OH-terminated amorphous HfO$_{2}$ (6.7 OH nm⁻²), (cyclopentadienyl)tris(dimethylamido)hafnium adsorbed on a full inhibitor layer of benzenethiol (bound by PhSH + OH* → C6H5S* + H2O; 4.2 per nm²), less one molecule per cell,, 1.19 nm² cell; r2SCAN+rVV10 (remark: not checked against measurements; one patch of a glass that a learned potential made); adsorption energy for molecular (undissociated) adsorption, negative if favourable: -0.90 eV
bare TiN(100), tetrakis(dimethylamido)hafnium adsorbed, 1.16 nm² cell; optB88-vdW//r2SCAN+rVV10 (remark: not checked against measurements); adsorption energy for molecular (undissociated) adsorption, negative if favourable: -2.81 eV
bare W(110) surface, tetrakis(dimethylamido)hafnium adsorbed on a full inhibitor layer of methanesulfonic acid (bound by MeSO3H → CH3SO3* + ½ H2; 6.1 per nm²), 1.48 nm² cell; optB88-vdW//r2SCAN+rVV10 (remark: not checked against measurements); adsorption energy for molecular (undissociated) adsorption, negative if favourable: -0.96 eV
amorphous Si$_{3}$N$_{4}$ with 4.3×10¹⁴ cm⁻² NH$_{2}$ and 4.3×10¹⁴ cm⁻² NH, bis(ethylcyclopentadienyl)ruthenium adsorbed on a full inhibitor layer of methanesulfonic acid (bound by MeSO3H + NH2* → CH3SO3* + NH3; 3.4 per nm²), 1.16 nm² cell; HSE06-D3(BJ)//r2SCAN+rVV10 (remark: not checked against measurements; one patch of a glass that a learned potential made; the slab has a lower form); adsorption energy for molecular (undissociated) adsorption, negative if favourable: -0.84 eV
dehydrated a-SiO$_{2}$ (1.4 free OH nm⁻², strained and exposed Si), MoCl5 adsorbed on a full inhibitor layer of aniline (bound by aniline → C6H6N* + H*; 1.4 per nm²), 1.45 nm² cell; rev-vdW-DF2//r2SCAN+rVV10 (remark: not checked against measurements; one patch of a glass that a learned potential made; the slab has a lower form); adsorption energy for molecular (undissociated) adsorption, negative if favourable: -0.96 eV
OH-terminated amorphous Al$_{2}$O$_{3}$ (7.2 OH nm⁻²), tricarbonyl(trimethylenemethane)ruthenium adsorbed on a full inhibitor layer of butylphosphonic acid (bound by BuPO3H2 + OH* → PC4H10O3* + H2O; 5.4 per nm²), 1.11 nm² cell; ωB97M-V//r2SCAN+rVV10 (remark: not checked against measurements; one patch of a glass that a learned potential made; the reference layer relaxed to a lower form; the slab has a lower form); adsorption energy for molecular (undissociated) adsorption, negative if favourable: -0.62 eV
bare Mo(110), 1,3-dimethylimidazol-2-ylidene adsorbed, 1.12 nm² cell; rev-vdW-DF2//r2SCAN+rVV10 (remark: this method missed its lab check on desorption); adsorption energy for molecular (undissociated) adsorption, negative if favourable: -3.39 eV
(2×2)-O/Ru(0001) with 1/4 ML of O at hcp sites, butanethiol adsorbed, 1.01 nm² cell; r2SCAN+rVV10 (remark: not checked against measurements); adsorption energy for molecular (undissociated) adsorption, negative if favourable: -1.90 eV
bare Cu(111) surface, tetrakis(dimethylamido)hafnium adsorbed on a full inhibitor layer of pyrrole (bound by pyrrole → C4H4N* + ½ H2; 4.0 per nm²), 1.48 nm² cell; optB88-vdW//r2SCAN+rVV10 (remark: not checked against measurements); adsorption energy for molecular (undissociated) adsorption, negative if favourable: -1.06 eV
OH-terminated amorphous Ta$_{2}$O$_{5}$ (4.7 OH nm⁻²), tricarbonyl(trimethylenemethane)ruthenium adsorbed on a full inhibitor layer of acetic acid (bound by AcOH + OH* → C2H3O2* + H2O; 3.9 per nm²), less one molecule per cell,, 1.27 nm² cell; HSE06-D3(BJ)//r2SCAN+rVV10 (remark: not checked against measurements; one patch of a glass that a learned potential made; the slab has a lower form); adsorption energy for molecular (undissociated) adsorption, negative if favourable: -1.25 eV
Cu2O(100) with 5.6 bridging OH per nm² (a model of copper's native oxide), HfCl4 adsorbed, 1.43 nm² cell; HSE06-D3(BJ)//r2SCAN+rVV10 (remark: not checked against measurements); adsorption energy for molecular (undissociated) adsorption, negative if favourable: -1.92 eV
hydroxylated monoclinic ZrO2(-111), with 4.5 bridging OH per nm², H2 adsorbed on a full inhibitor layer of butanethiol (bound by BuSH + OH* → C4H9S* + H2O; 3.0 per nm²), 1.33 nm² cell; HSE06-D3(BJ)//r2SCAN+rVV10 (remark: r2SCAN+rVV10 missed its lab check on layers' densities and losses; the reference surface relaxed to a lower form); adsorption energy for molecular (undissociated) adsorption, negative if favourable: -0.10 eV